Si-substituted GaP (F-43m, 1.56% Si occupancy on the Ga site, 3.9×10²⁰ cm⁻³), periodic neutral impurities, r2SCAN lattice of the undoped host, spin-orbit coupling neglected by LAK on r2SCAN geometries (remark: not checked against measurements) => energy of the conduction valley at L relative to the band edge (undoped host) 0.229 eV, change on doping in the energy of the conduction valley at L relative to the band edge 0.011 eV, energy of the conduction valley at Γ relative to the band edge (undoped host) 0.660 eV
GaAs (F-43m) with F on 3.12% of the As sites (6.9×10²⁰ cm⁻³), periodic impurities in the neutral charge state, lattice vectors from r2SCAN before doping, defect point group C2v, SOC off by LAK on r2SCAN geometries (remark: not checked against measurements) => energy of the conduction valley at L relative to the band edge (undoped host) 0.269 eV, change on doping in the energy of the conduction valley at L relative to the band edge -0.086 eV
Tl-substituted GaSb (F-43m, 3.12% Tl occupancy on the Ga site, 5.5×10²⁰ cm⁻³), non-SOC calculation, ordered array of charge-neutral dopants, undoped r2SCAN+rVV10 cell parameters by TASK on r2SCAN geometries (remark: not checked against measurements) => energy of the conduction valley at L relative to the band edge (undoped host) 0.225 eV, change on doping in the energy of the conduction valley at L relative to the band edge -0.006 eV, energy of the conduction valley at 0.81 of the way from Γ to X relative to the band edge (undoped host) 0.684 eV, change on doping in the energy of the conduction valley at 0.81 of the way from Γ to X relative to the band edge -0.006 eV
F-43m phase of GaP with O-for-P substitution at 6.25% of the P positions (doping level 1.5×10²¹ cm⁻³), periodic neutral impurities, r2SCAN lattice of the undoped host, spin-orbit coupling neglected by LAK on r2SCAN geometries (remark: not checked against measurements) => energy of the conduction valley at L relative to the band edge (undoped host) 0.234 eV, energy of the conduction valley at Γ relative to the band edge (undoped host) 0.657 eV
F-43m phase of GaP with Sn-for-Ga substitution at 6.25% of the Ga positions (doping level 1.5×10²¹ cm⁻³), periodic neutral impurities, r2SCAN lattice of the undoped host, spin-orbit coupling neglected by TASK on r2SCAN geometries (remark: not checked against measurements) => energy of the conduction valley at L relative to the band edge (undoped host) 0.239 eV, change on doping in the energy of the conduction valley at L relative to the band edge 0.041 eV, energy of the conduction valley at Γ relative to the band edge (undoped host) 0.808 eV, change on doping in the energy of the conduction valley at Γ relative to the band edge -0.006 eV
GaP (F-43m) with Zn on 6.25% of the Ga sites (1.5×10²¹ cm⁻³), periodic array of neutral dopants, at the undoped r2SCAN lattice, no spin-orbit coupling by HSE06 on r2SCAN geometries (remark: not checked against measurements) => energy of the conduction valley at L relative to the band edge (undoped host) 0.238 eV, change on doping in the energy of the conduction valley at L relative to the band edge -0.012 eV, energy of the conduction valley at Γ relative to the band edge (undoped host) 0.505 eV, change on doping in the energy of the conduction valley at Γ relative to the band edge -0.005 eV
GaSb (F-43m) with Be on 3.12% of the Ga sites (5.5×10²⁰ cm⁻³), periodic array of neutral dopants, at the undoped r2SCAN+rVV10 lattice, no spin-orbit coupling by LAK on r2SCAN geometries (remark: not checked against measurements) => energy of the conduction valley at L relative to the band edge (undoped host) 0.126 eV, change on doping in the energy of the conduction valley at L relative to the band edge -0.030 eV, energy of the conduction valley at 0.81 of the way from Γ to X relative to the band edge (undoped host) 0.455 eV, change on doping in the energy of the conduction valley at 0.81 of the way from Γ to X relative to the band edge -0.037 eV
F-43m phase of GaAs with Sc-for-Ga substitution at 6.25% of the Ga positions (doping level 1.4×10²¹ cm⁻³), periodic neutral impurities, r2SCAN lattice of the undoped host, spin-orbit coupling neglected by r²SCAN (remark: not checked against measurements) => energy of the conduction valley at L relative to the band edge (undoped host) 0.411 eV, change on doping in the energy of the conduction valley at L relative to the band edge -0.090 eV
F-43m phase of GaAs with Pb-for-Ga substitution at 6.25% of the Ga positions (doping level 1.4×10²¹ cm⁻³), periodic neutral impurities, r2SCAN lattice of the undoped host, spin-orbit coupling neglected by HSE06 on r2SCAN geometries (remark: not checked against measurements; its carriers are neither clearly free nor bound) => energy of the conduction valley at L relative to the band edge (undoped host) 0.414 eV